{"compound": "Ga5SbAs4", "space_group": "I-4", "method": "DFT (PBEsol)", "θD^el [K]": 314.1}
{"compound": "Pb3PO4F3", "space_group": "P1", "method": "DFT (PBEsol)", "θD^el [K]": 160.4}
{"compound": "tetragonal Pt2 Rh1 Ta1", "space_group": "P4/mmm", "method": "DFT (r2SCAN)", "θD^el [K]": 366.4}
{"compound": "monoclinic Nb2 Ta1", "space_group": "C2/m", "method": "DFT (PBEsol)", "remark": "doubtful: it relaxed to a cell whose proportions differ from the given one's by over 8%", "θD^el [K]": 255.9}
{"compound": "orthorhombic C1 Hf4 N3", "space_group": "Pmmm", "method": "DFT (PBEsol)", "θD^el [K]": 528.5}
{"compound": "AgAlSnTe4", "space_group": "I-4", "method": "DFT (LDA)", "θD^el [K]": 181.4}
{"compound": "tetragonal Ca1 La1 Se2", "space_group": "P4/mmm", "method": "DFT (PBEsol)", "θD^el [K]": 292.4}
{"compound": "orthorhombic C1 Mg1 Sc1 Sn1 Ti1", "space_group": "Pmmm", "method": "hybrid DFT (HSE06)", "θD^el [K]": 544.0}
{"compound": "monoclinic P2 Pt1 Sr1", "space_group": "P2/m", "method": "DFT (r2SCAN)", "θD^el [K]": 296.5}
{"compound": "Ca4GeS5", "space_group": "I4", "method": "DFT (PBEsol)", "θD^el [K]": 424.1}
{"compound": "hexagonal Ag1 Rb1 Te1", "space_group": "P6₃/mmc", "method": "DFT (PBEsol)", "θD^el [K]": 175.5}
{"compound": "rhombohedral ordered Sc₀.₅In₀.₅N", "space_group": "R-3m", "method": "DFT (LDA)", "θD^el [K]": 637.0}
{"compound": "tetragonal Al1 Ga1 Sr1 Te4", "space_group": "P4/nbm", "method": "hybrid DFT (HSE06)", "θD^el [K]": 182.0}
{"compound": "KHSe", "space_group": "R3m", "method": "DFT (PBEsol)", "θD^el [K]": 164.7}
{"compound": "CsPOBrCl3", "space_group": "P1", "method": "DFT (PBEsol)", "θD^el [K]": 107.5}
{"compound": "rhombohedral Ag3 K3 P2", "space_group": "R-3m", "method": "DFT (PBEsol)", "θD^el [K]": 196.8}